tetragonal Hf₂ZrTiO₈ (P4̄2m), under biaxial strain of -1.2% in the (001) plane by PW91 => strain energy E_s 4.115 meV per atom, avg. in-plane stress (+ = tension) -5.110 GPa
tetragonal ordered NiS₀.₅Se₀.₅ (P4̄m2) by PBE => V/N 17.5 Å^3/atom
tetragonal TiCoGa₅ (P4/mmm), -2% [001] uniaxial strain by PET-OMAD-S (machine-learned potential) => V/N 14.7 Å^3/atom
tetragonal HfZr₂TiO₈ (I4̄2m), +1% [110] uniaxial strain by r2SCAN => a 5.030 Å, unit-cell parameter c 10.40 Å, ρ 6.773 g cm⁻³, nearest-neighbor distance averaged over all atoms 1.980 Å, shortest Ti–X distance (X in the first shell) 1.847 Å, d_max from Ti to its first coordination shell 1.870 Å
tetragonal Ti₂TaCo₃ (P4/mmm) by SevenNet-l3i5 (machine-learned potential) => lowest zone-centre optic mode frequency (negative when imaginary) -28.75 cm^-1
trigonal HfTeSe (P3m1) by optB88-vdW => V/N 28.5 Å^3/atom
orthorhombic RbCaI₃ (Pnma) by revPBE (remark: doubtful: it includes the strain energy of another functional's geometry) => heat of formation -1.78 eV atom⁻¹
InGaAsSb (Pmm2), on the lattice of InAlAsSb by LDA (remark: without LO-TO splitting) => ω_max(Γ) 230 cm^-1
hexagonal Si₃Sb₄ (P6₃/m) by RPBE => calculated band gap 0.00 eV
orthorhombic SnHgSTe (Pmm2) by LDA => lowest zone-centre optic mode frequency (negative when imaginary) 42.39 cm^-1
monoclinic FeCo₂ (C2/m), +0.75% [001] uniaxial strain by MEAM (force field) => V/N 11.4 Å^3/atom
tetragonal Pb₂TiSnO₆ (I4/m) by LDA => average electron effective mass 0.31 m₀
monoclinic ordered GeS₀.₂₅Se₀.₇₅ (Pm), -1% [010] uniaxial strain by rev-vdW-DF2 => calculated E_g^dir 0.921 eV
Ni3Sn2Bi2 (Cm), +2% uniaxial strain along [100], other dimensions held by optB86b-vdW => DOS near E_F (about ±0.2 eV) 0.538 states/eV per atom
orthorhombic ordered Sn₀.₅Si₀.₅O₂ (Cmmm), (001) plane strained biaxially by +1.5%, remaining dimensions unchanged by GW (G0W0@PBE) => calculated band gap 3.69 eV
hexagonal Hg₄InFeO₇ (P6₃/mmc) by r2SCAN => magnetic moment 0.37 Bohr magnetons per atom
trigonal Ga₃AlN₃P (P3m1), +6.75% shear, axes [0001] and [11̄00] by PET-MAD-S 1.6 (machine-learned potential) => strain energy E_s 11.74 meV per atom, stress in shear 4.015 GPa
trigonal GaBP₂ (P3̄m1) by optB88-vdW => DOS near E_F (about ±0.2 eV) 0.308 states/eV per atom
tetragonal Ba₃ZrTi₂O₉ (P4/mmm), +1.5% shear, axes [100] and [001] by PBEsol => strain energy E_s 1.041 meV per atom, stress in shear 1.605 GPa
cubic Zr₃Au (Pm3̄n), cell parameters taken from Ta₃Au by PET-OMat-S (machine-learned potential) => lowest zone-centre optic mode frequency (negative when imaginary) 102.5 cm^-1
ScAlO3 (R3c), +3% biaxial strain in the (0001) plane by SevenNet-0 (machine-learned potential) (remark: without LO-TO splitting) => ω_max(Γ) 659 cm^-1
cubic CoPt (Pm3̄m) by vdW-DF-cx => magnetic moment 1.10 Bohr magnetons per atom; vs observed: CoPt (tetragonal, P4/mmm): saturation moment per atom = 1.18 μB (low temperature)
trigonal GaAlNP (P3m1), under biaxial strain of +1% in the (0001) plane by PBEsol => strain component in the direction normal to (0001) -0.551 %
rhombohedral CdHgSTe (R3m), at 0.5 GPa by Stillinger-Weber (force field) => V/N 28.8 Å^3/atom